First-principles data

monoclinic K₅AuCl₄(110) [C2/m, #12], d_slab = 12.6 Å; LDA; ionization energy 5.45 eV
Rb2NaIrBr6 [P-3m1], (10-10) surface, 12.7 Å film; HSE; ionization energy 5.85 eV
monoclinic Y₂ScIn₃Se₆(010) [C2/m, #12], d_slab = 12.0 Å; HISS; ionization energy 4.29 eV
orthorhombic Al₂PAs(100) [Pmn2₁, #31], d_slab = 3.9 Å; MS1; ionization energy 6.02 eV
rhombohedral RbTlI₂(10-10) [R-3m, #166], d_slab = 8.7 Å; N12-SX; ionization energy 5.44 eV
CuC3NH4I, sheet; r2SCAN+rVV10; ionization energy 4.49 eV
tetragonal BaGd₂PdO₅(101) [P4/mbm, #127], d_slab = 8.7 Å; HSE; ionization energy 4.91 eV
hexagonal titanium orthosilicate (TiSiO₄) [P6₃mc, #186], (10-10)-oriented surface, d_slab = 4.8 Å; HSE; ionization energy 7.30 eV
Ge [P43212], (100) surface, 14.8 Å film, hydrogen-capped; LAK; ionization energy 5.06 eV
hexagonal yttrium fluoroselenide (YSeF) [P6₃/mmc, #194], (11-20)-oriented surface, d_slab = 3.9 Å; rev-vdW-DF2; ionization energy 6.72 eV
rhombohedral Zr₃TiS₈ [R-3m, #166], 2D form, 2-layer stack; HSE12s; ionization energy 7.00 eV
tetragonal NaAg₂AsO₄(100) [I-42m, #121], d_slab = 12.3 Å; GGA-PBEsol; ionization energy 5.69 eV
YMoN3 [P21/m], (110) surface, 8.9 Å film; GGA-PBEsol; ionization energy 5.45 eV
CdI2-type cobalt bromide, 2D form, 2-layer stack; rVV10; ionization energy 6.18 eV
trigonal RbTlS(11-20) [P3m1, #156], d_slab = 10.7 Å; HISS; ionization energy 4.37 eV
tetragonal Tl₂MnSnTe₄(100) [I-42m, #121], d_slab = 8.4 Å; r²SCAN (remark: not the ground state); ionization energy 5.50 eV
GaAlP2 [R-3m], (11-20) surface, 5.8 Å film; r2SCAN+rVV10; ionization energy 5.16 eV
orthorhombic RbO₄Br(100) [Pnma, #62], d_slab = 9.4 Å; N12-SX; ionization energy 8.44 eV
monoclinic VNbO₄(001) [C2/m, #12], d_slab = 6.2 Å; HISS (remark: doubtful: this k-mesh is coarse for a metal); ionization energy 6.50 eV
rhombohedral InAl₄P₄As(11-20) [R3m, #160], d_slab = 7.9 Å; HISS; ionization energy 6.35 eV
IrSF, 2D form; HSE (remark: doubtful); ionization energy 6.60 eV
FeRhS4 [P21/c], (010) surface, 11.0 Å film; r²SCAN; ionization energy 4.96 eV
WSTe, point defect Te(W)⁰ (12-fold site) in a sheet, cell size N_atoms = 36; r²SCAN; ionization energy 4.89 eV
tetragonal K₂HgSnSe₄(100) [I-42m, #121], d_slab = 12.0 Å; r²SCAN; ionization energy 5.85 eV
zirconium diiodide (ZrI₂), point defect Br(I) (site 1 of 2) in a sheet, 1 of 24 replaced; r2SCAN+D3(BJ)-ATM; ionization energy 4.30 eV
AcTlSe2 [R-3m], (11-20) surface, 4.5 Å film; HSE; ionization energy 5.08 eV
trigonal CdHgZnTe₃(11-20) [P3m1, #156], d_slab = 9.0 Å; WC; ionization energy 5.16 eV
W2Mo3S10 [Cm], sheet, 1 layer; HSE06+D3(BJ); ionization energy 6.28 eV
t-lanthanum niobate(101), d_slab = 14.6 Å; HSE12s; ionization energy 6.53 eV
Cd2HgSSe2 [P3m1], (11-20) surface, 6.4 Å film; LDA; ionization energy 5.64 eV
KRhF₆, thin (11-20)-oriented layer, about 8 Å thick, with chlorine in place of the outermost fluorine; GGA-PBEsol; ionization energy 6.69 eV
Na3Ca2TaO6 [Fddd], (001) surface, 4.9 Å film; GGA-PBEsol; ionization energy 3.53 eV